Computed values

Compound	Space group	System	Functional	Result
GeSiN2O	#9	-2% uniaxial deformation along [010]	PBEsol	lowest optical phonon at the zone centre (negative if imaginary) 166.0 cm⁻¹; mean electronic relative permittivity 3.734; long-wavelength refractive index (mean over directions) 1.932
WC-type MoP	-	-	PBEsol	lowest optical phonon at the zone centre (negative if imaginary) 409.9 cm⁻¹
intermetallic RhCu	#187	-	MACE-MPA-0 (machine-learned potential)	lowest optical phonon at the zone centre (negative if imaginary) 105.8 cm⁻¹
1T-Li2MnO2	-	-	PBEsol+U	lowest optical phonon at the zone centre (negative if imaginary) 218.0 cm⁻¹